Calculations on R3m-structured InGaZnO4 with 7.7×10²⁰ Ge atoms per cubic centimeter in place of 6.25% of its Zn atoms (crystal with Ga and Zn in separate layers, periodic array of neutral dopants, at the undoped r2SCAN lattice, no spin-orbit coupling) with r²SCAN (remark: not checked against measurements) yield an electron–dopant coupling strength (RMS matrix element × cell volume, Δk = 0.60 Å⁻¹, 1.09 eV from the CB edge) of 63 eV Å³.
Calculations on an In atom (bonded to 5 O; 3.70 Å from the defect) at an O vacancy (charge 0; the missing O was bonded to 2 In and 1 Ga; nearest metals In at 1.7 Å, In at 1.9 Å, Ga at 2.3 Å, In at 3.3 Å and In at 3.7 Å) in a-InGaZnO (In:Ga:Zn = 3:1:2) with r²SCAN (remark: not checked against measurements; a learned potential made the glass; it may ionize in a larger cell; with the core hole its sign may differ) yield an In 1s XPS binding energy shift (initial-state approximation) referenced to the mean of all In sites in the defect-free film of -0.06 eV and an In 1s binding energy shift without final-state effects, relative to the same atom in the absence of the defect of -0.04 eV.